First-principles data

Calculations on the monoclinic ReGe₂ (100) surface (C2/m) (4.0 Å film) with DFT-LDA yield a vacuum work function of 4.74 eV. With GGA-PBEsol, we obtain for the D03 Fe₃Al (110) surface (8.0 Å film) a calculated E_gap of 0.00 eV. As measured, bulk Fe3Al (Fm-3m) has a band gap of 0 eV (metallic, no gap). With PW91, we obtain for Hf4AgZnGa6 (C2/m) an electronic DOS in a window of about ±0.4 eV centered on the Fermi energy of 0.497 states/eV per atom. With r²SCAN, we obtain for Pd_Pt in hexagonal Pt₂Si₃ (P6₃/mmc) (1 in 12) a substitutional energy of 0.68 eV. Calculations on orthorhombic BaTa₂O₆ (Pbam) with SevenNet-l3i5+D3(BJ) (machine-learned potential) yield a lowest optical phonon frequency at Γ (imaginary shown as negative) of 49.08 cm-1. Calculations on V_S× in trigonal Ga₄Se₃S (P3m1) (32-atom cell, from the pure elements) with r2SCAN+D3(BJ) yield an E_f of 3.68 eV. With GGA-PBE, we obtain for a sheet of SnMgTiTe4 an electronic DOS in a window of about ±0.4 eV centered on the Fermi energy of 0.521 states/eV per atom, a spin polarization near EF of 38.49 % and a maximum local spin moment of 0.484 μ_B. Calculations on the monoclinic PtPdSe₄ (010) surface (P2₁/c) (5.8 Å film) with revPBE yield a vacuum work function of 4.85 eV. With SevenNet-l3i5 (machine-learned potential), we obtain for V_Al× in cubic MgZnAl₄O₈ (F4̄3m) (28-atom cell, from the pure elements) an E_f of 11.28 eV. Calculations on the tetragonal ZrO₂ (100) surface (3.6 Å film) with GGA-PBE yield a mean nearest-neighbor separation of 1.995 angstrom, an extent of the slab's atomic coordinates along the surface normal of 1.892 angstrom and a shortest interatomic contact of 1.995 angstrom. With GGA-PBE, we obtain for the trigonal AlBP₂ (112̄0) surface (P3m1) (3.5 Å film) an EA of 4.38 eV. With rSCAN, we obtain for the orthorhombic LiSbF₂Br₂ (100) surface (Pmn2₁) (7.8 Å film) an EA of 3.48 eV. With GGA-PBE, we obtain for Te_As in trigonal Al₂PAs (P3m1) (1 in 9) an a of 4.006 angstrom, a unit cell dimension c of 6.482 angstrom, an avg. dopant–NN distance (4 neighbors) of 2.688 angstrom and a volume change per atom of 1.397 %. With MACE-MPA-0 (machine-learned potential), we obtain for monoclinic Ti₂SiO₆ (C2) a formation energy referenced to the P3221 phases of SiO₂ and TiO₂ of 19.88 meV atom⁻¹. Calculations on MgZn3O4 (P3m1) (under -2% of biaxial strain in the (0001) plane) with GGA-PBEsol yield an a of 3.186 angstrom and a unit cell dimension c of 10.57 angstrom. With r2SCAN+D3(BJ), we obtain for a sheet of Ga2SeS (P3m1) (1 layer) a cleaving energy of 0.26 J/m2. Calculations on monoclinic Ta₂W₂Ge₃Si₅ (Pm) with rev-vdW-DF2 yield an electronic DOS in a window of about ±0.4 eV centered on the Fermi energy of 0.253 states/eV per atom. Calculations on the cubic Fe₃Ge (111) surface (Pm3̄m) (8.3 Å film) with GGA-PBE yield an electronic DOS in a window of about ±0.2 eV centered on the Fermi energy of 0.664 states/eV per atom, a spin polarization near EF of -47.80 % and a maximum local spin moment of 2.300 μ_B. With HSE06@PBE, we obtain for the (010) surface of orthorhombic BaCl2 (Pnma) (7.0 Å film) an EA of 1.55 eV. Calculations on Ge_Sb in half-Heusler NiMnSb (25% Ge) with GGA-PBEsol yield an electronic DOS in a window of about ±0.4 eV centered on the Fermi energy of 0.311 states/eV per atom, a spin polarization near EF of 69.03 %, a total magnetization of the cell of 15 μ_B and a maximum local spin moment of 3.564 μ_B. With HSE, we obtain for Bi_Cd in trigonal CdZnTe₂ (P3m1) (1 in 9) a maximum local spin moment of 0.037 μ_B. Calculations on V_Nb× in hexagonal ZrNbN₂ (P6̄m2) (36-atom cell) with GGA-PBE yield an electronic DOS in a window of about ±0.4 eV centered on the Fermi energy of 0.376 states/eV per atom. Calculations on a nanosheet of rhombohedral BN (1 layer) with DFT-LDA yield a cleaving energy of 0.17 J/m2. With GGA-PBE, we obtain for a neutral C interstitial in La3Si3Sb (P-6m2) (28-atom cell, from the pure elements) (remark: doubtful: it includes the strain energy of another functional's geometry) an E_f of 1.55 eV. With HSE06@PBE, we obtain for monoclinic GeSi₄ (C2) a calculated E_gap of 1.10 eV. In the lab, Si0.8Ge0.2 (alloy, amorphous) shows an optical gap of 1.62 eV (film, hydrogenated (a-Si1-xGex:H), glow discharge). With RPBE, we obtain for In_Cd in rhombohedral LiCd (R3̄m) (25% In) an electronic DOS in a window of about ±0.4 eV centered on the Fermi energy of 0.371 states/eV per atom. With r²SCAN, we obtain for Nb substituting for Ta in CuTaS3 (Pnma) (1 in 8) an a of 9.548 angstrom, a length of lattice vector b of 3.513 angstrom, a unit cell dimension c of 11.89 angstrom, an avg. dopant–NN distance (8 neighbors) of 2.571 angstrom and a volume change per atom of -0.059 %. Calculations on trigonal CoNi₂ (P3̄m1) with GGA-PBEsol yield a net spin moment of 1.00 μB per atom. With r2SCAN+rVV10, we obtain for Mg4Ir10CoNiB4 (P4/m) (remark: doubtful: it includes the strain energy of another functional's geometry) a ΔEf of -0.41 eV per atom. Calculations on Cs2SnPbBr6 (P4/mmm) with revTPSS (remark: doubtful: it includes the strain energy of another functional's geometry) yield a formation energy referenced to the Pm3̄m phases of CsPbBr₃ and CsSnBr₃ of 1.167 meV atom⁻¹. Calculations on the (010) surface of Nb2Cr2CN (P21/m) (4.6 Å film) with GGA-PBEsol (remark: doubtful) yield a surface energy σ of 3.35 J/m2. Calculations on a nanosheet of MgCl₂ with HSE yield an IP of 9.20 eV.